Simulation summary

| compound | system | theory | remark | lg of the uptake rate on TiN(100) relative to that on SiO₂, at 250 °C | lg of the uptake rate on TiN(100) relative to that on SiO₂, at 400 °C |
|---|---|---|---|---|---|
| clean TiN(100) versus amorphous SiO₂ with a surface OH density of 4.1 per nm² | initial uptake of MoCl5 after the inhibitor dichlorodimethylsilane (100 Pa; a full layer wherever it stays), partial pressure of the precursor: 10 Pa | transition-state theory on optB88-vdW//r2SCAN+rVV10 (no better than guessing on published processes) | r2SCAN+rVV10 missed its lab check on sticking probabilities; first steps on ideal surfaces, not a film's selectivity; one patch of a glass that a learned potential made; the slab has a lower form; this approach missed its lab check on selectivity; uptake on SiO2 may be too low; uptake on TiN(100) may be too high | 0.0 | 10.7 |